Calculated properties

| compound | case | functional | remark | result |
|---|---|---|---|---|
| O vacancy with added F near the interface of monoclinic HfO<sub>2</sub>(001) on amorphous SiO<sub>2</sub> | located in the monoclinic-phase HfO<sub>2</sub>, 0.2 Å off interface #1 | HSE06 hybrid DFT | one site in one model; the defect moves or rebonds away from this site; includes a wider rearrangement of the stack; not checked against measurements | energy required to remove the F atom to a free neutral atom at fixed defect charge 0 5.27 eV |
| N DB (two Si backbonds) + F near the Si<sub>3</sub>N<sub>4</sub>/Si(001) interface | 0.4 angstroms inside the Si<sub>3</sub>N<sub>4</sub> (amorphous) from interface 1 | HISS | one site in one model; the defect moves or rebonds away from this site; the site was built around H, so may be tight; a lower structure may be missing; its depth differs with its charge; not checked against measurements | energy required to remove the F atom to a free neutral atom at fixed defect charge 0 0.51 eV; fluorine binding energy referenced to the free atom for a Fermi level at the silicon valence band edge (positive when bound) 0.05 eV; energy required to remove F as a free atom with E<sub>F</sub> at the center of the Si bandgap 0.51 eV; E<sub>b</sub> vs. free F atom (E<sub>F</sub> = E<sub>C</sub> of Si, positive if bound) -0.04 eV |
| missing O atom with F added, near the boundary of amorphous HfO<sub>2</sub> on amorphous Al<sub>2</sub>O<sub>3</sub> | 5.5 angstroms inside the HfO<sub>2</sub> (amorphous) from interface 1 | HISS | one site in one model; a lower structure may be missing; includes a wider rearrangement of the stack; not checked against measurements | E<sub>b</sub>(F) at E<sub>F</sub> = E<sub>V</sub> of a-HfO<sub>2</sub> (vs. free F atom, E<sub>b</sub> > 0 means bound) 2.00 eV; energy released on binding a free F atom, with the Fermi level at mid-gap of amorphous HfO<sub>2</sub> 5.18 eV |
| O vacancy with added F near the interface of orthorhombic Hf<sub>0.5</sub>Zr<sub>0.5</sub>O<sub>2</sub>(100) on amorphous SiO<sub>2</sub> | in o-Hf<sub>0.5</sub>Zr<sub>0.5</sub>O<sub>2</sub>, 0.3 Å away from interface 2 | HISS | one site in one model; the defect moves or rebonds away from this site; includes a wider rearrangement of the stack; not checked against measurements | energy required to remove the F atom to a free neutral atom at fixed defect charge +1 6.36 eV; binding energy (positive if bound) relative to a free F atom (Fermi level at the VBM of orthorhombic Hf0.5Zr0.5O2) 1.27 eV; binding energy (positive if bound) relative to a free F atom (Fermi level at mid-gap of orthorhombic Hf0.5Zr0.5O2) 4.49 eV; binding energy (positive if bound) relative to a free F atom (Fermi level at the CBM of orthorhombic Hf0.5Zr0.5O2) 3.03 eV |
| an O vacancy with added F near the interface of Si4O5N2 on Si(001) | 1.5 Å into the amorphous Si4O5N2 from interface 1 | HSE06 hybrid DFT | one site in one model; not checked against measurements | fluorine binding energy referenced to the free atom for a Fermi level at the silicon valence band edge (positive when bound) 4.83 eV; energy required to remove F as a free atom with E<sub>F</sub> at the center of the Si bandgap 4.27 eV |
| a regular Si-Si bond with added F near the interface of SiO2 on Si(001) (model 2) | 1.9 Å into the Si from interface 1 | r2SCAN meta-GGA | one site in one model; the passivant doesn't stay bonded at the defect; the defect moves or rebonds away from this site; its rebonding leaves an atom further out short of a bond; not checked against measurements | E<sub>b</sub> vs. free F atom (E<sub>F</sub> = E<sub>C</sub> of Si, positive if bound) 4.10 eV |
| normal Si–Si bond plus one extra F atom near the interface of SiO<sub>2</sub> with strain-relaxed Si<sub>0.5</sub>Ge<sub>0.5</sub>(001) | depth in Si<sub>0.5</sub>Ge<sub>0.5</sub> = 0.7 Å, relative to interface 2 | HSE06 hybrid DFT | one site in one model; not checked against measurements | energy required to remove the F atom to a free neutral atom at fixed defect charge 0 3.45 eV; F BE w.r.t. isolated atom (Fermi level at Si<sub>0.5</sub>Ge<sub>0.5</sub> VB maximum, positive = bound) 3.95 eV |